{"compound": "wolframite-type MoNiO4", "space_group": "P2/c, no. 13", "system": "-1.2% [100] uniaxial strain", "method": "HSE06 hybrid DFT", "remark": "not the ground state", "lowest zone-center optical phonon frequency (negative if imaginary) [1/cm]": 101.7}
{"compound": "RhIrRuW", "space_group": "Pmmm, no. 47", "method": "DFT (PBEsol)", "lowest zone-center optical phonon frequency (negative if imaginary) [1/cm]": 90.42, "e-ph coupling constant": 0.293, "electronic mean free path ℓ at 300 K [nm]": 12.38}
{"compound": "Sc3Sb2Se", "space_group": "Immm", "system": "-3.6% uniaxial strain along [100]", "method": "PET-OMAD-S (machine-learned potential)", "lowest zone-center optical phonon frequency (negative if imaginary) [1/cm]": 51.61}
{"compound": "Cd2STe", "space_group": "R-3m, no. 166", "method": "PET-OMAD-S (machine-learned potential)", "lowest zone-center optical phonon frequency (negative if imaginary) [1/cm]": 31.30}
{"compound": "Ti2PtCuAl2", "space_group": "P-6m2", "method": "MACE-MPA-0 (machine-learned potential)", "lowest zone-center optical phonon frequency (negative if imaginary) [1/cm]": 75.26}
{"compound": "CoSi", "space_group": "Pnma, no. 62", "system": "ε_biax = -2.4% in the (001) plane", "method": "r2SCAN meta-GGA", "lowest zone-center optical phonon frequency (negative if imaginary) [1/cm]": 148.0}
{"compound": "Al2InScN4", "space_group": "R-3m, no. 166", "system": "under 5 GPa", "method": "DFT (PBEsol)", "lowest zone-center optical phonon frequency (negative if imaginary) [1/cm]": 121.1, "phonon thermal conductivity κph in the plane normal to c at 300 K [W m⁻¹ K⁻¹]": 17.10}
{"compound": "GaHf2Sb3", "space_group": "P-4m2, no. 115", "method": "HSE06 hybrid DFT", "lowest zone-center optical phonon frequency (negative if imaginary) [1/cm]": 78.82}
{"compound": "CsRbMg2P2", "space_group": "P4mm", "method": "PET-OMAD-S (machine-learned potential)", "lowest zone-center optical phonon frequency (negative if imaginary) [1/cm]": 65.00}
{"compound": "ZnGePAs", "space_group": "I212121, no. 24", "method": "r2SCAN meta-GGA", "lowest zone-center optical phonon frequency (negative if imaginary) [1/cm]": 86.52, "isotropic average of the lattice thermal conductivity tensor at 300 K [W m⁻¹ K⁻¹]": 22.32, "Tr(κL)/3 at 300 K with zero isotopic mass variance [W m⁻¹ K⁻¹]": 23.30}
{"compound": "SnAlPd", "space_group": "F-43m, no. 216", "method": "PET-OMAD-S (machine-learned potential)", "lowest zone-center optical phonon frequency (negative if imaginary) [1/cm]": 175.4}
{"compound": "AlGa6AsSb6", "space_group": "Imm2, no. 44", "system": "-0.5% [100] uniaxial strain", "method": "PET-OMAD-S (machine-learned potential)", "lowest zone-center optical phonon frequency (negative if imaginary) [1/cm]": 36.16}
{"compound": "TaB", "space_group": "Cmcm, no. 63", "system": "ε_biax = -0.8% in the (001) plane", "method": "r2SCAN meta-GGA", "lowest zone-center optical phonon frequency (negative if imaginary) [1/cm]": 174.7}
{"compound": "Zr2Si2TeSe", "space_group": "P4mm, no. 99", "system": "ε_biax = +1% in the (110) plane", "method": "PET-OMAD-S (machine-learned potential)", "lowest zone-center optical phonon frequency (negative if imaginary) [1/cm]": 88.87}
{"compound": "MnCuN", "space_group": "P4/nmm", "system": "at 12 GPa", "method": "DFT (PBEsol)", "lowest zone-center optical phonon frequency (negative if imaginary) [1/cm]": 113.0}
{"compound": "TiGe2", "space_group": "P6222, no. 180", "method": "HSE06 hybrid DFT", "lowest zone-center optical phonon frequency (negative if imaginary) [1/cm]": 106.8}